Simulation summary

formula	symmetry	case	theory	remark	result	measured
Al2MgGeN4	I-42m	-	SG4	-	V/N 11.0 A^3/atom	-
Ni4Fe3Co	P4/mmm	-	EAM (force field)	-	V/N 11.2 A^3/atom	-
double perovskite NbFeSr2O6	I4/m	-	vdW-DF2	not the ground state; doubtful	conduction-band effective mass 0.89 m₀	-
ordered BaMg2Zn0.5Cd0.5Au	P4mm	-	HSE06	-	V/N 26.9 A^3/atom	-
VCoGe2	P4/nmm	-	HSE06	-	density of states within about 0.2 eV of the Fermi energy 0.404 states/eV per atom	-
Sn2Cd2S3Se	Pmm2	on the lattice of Pb2Cd2S3Se	CAM-B3LYP	-	calculated minimum direct band gap 3.738 eV; median of the optical transition energies 7.668 eV	-
Pb3SnCd2S6	P-3m1	-	vdW-DF2	-	calculated energy band gap 0.64 eV	-
Zn2Hg2SSe3	P3m1	-	r2SCAN	-	calculated energy band gap 0.27 eV	-
AuIr3	R-3m	-	r2SCAN	-	V/N 15.0 A^3/atom	-
Pt5Co3Ti	Imm2	lattice parameters set to TiCo3Ni5 values	r2SCAN	-	mean nearest-neighbor separation 2.428 angstrom; mean distance between the platinum site and the 12 closest atoms 2.511 angstrom	-
Sb2CuTe4	P3m1	-	LDA	-	formation energy from the elements 0.12 eV per atom	-
WTa2Ge2	P4/mbm	(001) biaxial strain, ε = -3%	LDA	-	density of states within about 0.2 eV of the Fermi energy 0.535 states/eV per atom; strain energy per atom 32.74 meV atom⁻¹; average in-plane stress (tensile positive) -11.21 GPa	-
MnWTi	I4mm	(110) biaxial strain, ε = +2%	r2SCAN	-	perpendicular strain ε⊥ along the (110) normal -1.741 %	-
ordered Hg0.5Cd0.5S0.75Se0.25	P4/mmm	-	r2SCAN	doubtful	formation energy from the elements -0.37 eV per atom	-
Ta2IrAl5	C2/m	+1.2% uniaxial strain along [010]	HSE06	-	calculated energy band gap 0.00 eV	-
CdS	R3m	-	HSE06	-	calculated energy band gap 2.20 eV	CdS (wurtzite, P63mc): band gap 2.5 eV (bulk)